Computed values

Q: What does r2SCAN on r2SCAN+rVV10 geometries give for a Cl atom (in AlCl2; bonded to Al, and to Hf of the surface; accepting an H bond from O) of reacted AlCl3 (split into AlCl2 (on Hf and O) and Cl (on Hf)) on hydroxylated m-HfO2(001) at a bridging OH coverage of 7.6 nm⁻² (surface coverage 0.95 nm⁻²) (remark: other products may be lower)?
A: The net Bader charge of the chlorine atom in the ground state is -0.77 e, the Cl Bader charge (core-hole state, incl. hole charge) is -0.01 e and the extra electrons in the adsorbate's Bader volumes with the core hole relative to the ground state (overestimate of charge transfer) is 0.19.